## HgGeTe (P3m1)
rVV10 results
N(E) within ~0.4 eV of E_F: 0.161 states/eV per atom
Voigt–Reuss–Hill shear modulus: 10.03 GPa
aggregate Young's modulus Y (VRH): 26.17 GPa
elastic constant C11: 45.93 GPa
elastic constant C12: 11.32 GPa
elastic constant C13: 17.87 GPa

## cubic TiAl3, Ir_Al center, substituted fraction x = 1/24
r²SCAN+rVV10 results
N(E) within ~0.4 eV of E_F: 0.436 states/eV per atom

## hexagonal LaNi3Cu2 (P6/mmm), La_i^{0} center, 36 atoms/cell
r2SCAN results
N(E) within ~0.4 eV of E_F: 0.548 states/eV per atom

## tetragonal Nb3Au2 (I4/mmm), Ca_Au center, substituted fraction x = 1/10
LDA results
N(E) within ~0.4 eV of E_F: 0.687 states/eV per atom

## TaNbW4Mo10 (P4/mmm)
AM05 results
N(E) within ~0.4 eV of E_F: 0.501 states/eV per atom

## AgInSe2 (R-3m), Bi substituting for Se, 12.5% Bi
optB88-vdW results
N(E) within ~0.4 eV of E_F: 0.330 states/eV per atom

## HfTi5N6 (P4/mmm), neutral Hf-on-Ti antisite (site 2 of 3), 48-atom cell
HSE06 results
N(E) within ~0.4 eV of E_F: 0.323 states/eV per atom

## hexagonal Ti2CAs (P6_3/mmc)
HSE06 results
N(E) within ~0.4 eV of E_F: 0.450 states/eV per atom
Voigt–Reuss–Hill shear modulus: 73.80 GPa
aggregate Young's modulus Y (VRH): 196.2 GPa
elastic constant C11: 236.8 GPa
elastic constant C12: 182.1 GPa
elastic constant C13: 137.9 GPa

## trigonal Ga5AlN3As3 (P3m1), Zn_Ga center (site 5 of 5), substituted fraction x = 1/15
r2SCAN results
N(E) within ~0.4 eV of E_F: 0.093 states/eV per atom

## 2H-NbSe2, Ti_Nb center, substituted fraction x = 1/8
HSE06 results
remark: doubtful: the cells may be in different spin or electronic states, so their differences needn't come from the stated change
N(E) within ~0.4 eV of E_F: 0.205 states/eV per atom

## cubic Pt7Cu (Fm-3m), Re_Pt center (next to 12 Pt), substituted fraction x = 1/28
r2SCAN results
N(E) within ~0.4 eV of E_F: 0.991 states/eV per atom

## MnCoO4 (Imma), Fe substituting for Mn, 1 in 4
r²SCAN+rVV10 results
N(E) within ~0.4 eV of E_F: 0.312 states/eV per atom
degree of spin polarisation around E_F: -78.55 %
total spin moment m_s of the cell: 15 μB
highest spin moment of any atom: 2.643 μB

## La3ZrSb5 (P63/mcm), neutral Sb vacancy (8-fold site), 36-atom cell
r2SCAN results
N(E) within ~0.4 eV of E_F: 0.324 states/eV per atom

## Pd5Sn (R32), neutral H interstitial, 24-atom cell
r²SCAN+rVV10 results
N(E) within ~0.4 eV of E_F: 0.599 states/eV per atom

## MoSi2-type Au2Al, Ge_Al center, substituted fraction x = 1/16
r²SCAN+SOC results
N(E) within ~0.4 eV of E_F: 0.240 states/eV per atom

## tetragonal Y2CoAg (P4/mmm), Al_Co center, substituted fraction x = 1/8
r2SCAN results
N(E) within ~0.4 eV of E_F: 0.579 states/eV per atom
degree of spin polarisation around E_F: 6.54 %
highest spin moment of any atom: 1.468 μB

## cubic LaYAuZn (F-43m)
r²SCAN-L results
N(E) within ~0.4 eV of E_F: 0.916 states/eV per atom

## rhombohedral Ta3Ti2C5 (R-3m), Nb_Ti center, Nb doping level: 16.7%
r2SCAN results
N(E) within ~0.4 eV of E_F: 0.282 states/eV per atom

## orthorhombic ordered TaW2.5Mo0.5 (Pbam), V_Ta^{0} center, 32 atoms/cell
PBEsol results
N(E) within ~0.4 eV of E_F: 0.569 states/eV per atom

## tetragonal WMo2Cr (P4mm)
HSE12s results
N(E) within ~0.4 eV of E_F: 0.378 states/eV per atom

## orthorhombic FeCoAl2 (Pmma), Sn_Al center (next to 2 Co and 6 Fe), substituted fraction x = 1/16
r²SCAN+rVV10 results
remark: doubtful: the run may have ended in a false, metastable or unconverged electronic or spin state
N(E) within ~0.4 eV of E_F: 0.500 states/eV per atom
degree of spin polarisation around E_F: -23.49 %
total spin moment m_s of the cell: 7.355 μB
highest spin moment of any atom: 1.956 μB

## tetragonal Y5SnTe4 (I4/m), V_Y^{0} center (next to 1 Sn and 5 Te), 30 atoms/cell
r2SCAN results
N(E) within ~0.4 eV of E_F: 0.372 states/eV per atom

## orthorhombic Ti2CuAl (Pmmm), V_Cu^{0} center, 32 atoms/cell
PBEsol results
N(E) within ~0.4 eV of E_F: 0.934 states/eV per atom

## Sc2SbSe (R-3m), Mo substituting for Sc, 1 in 14
r2SCAN results
N(E) within ~0.4 eV of E_F: 0.441 states/eV per atom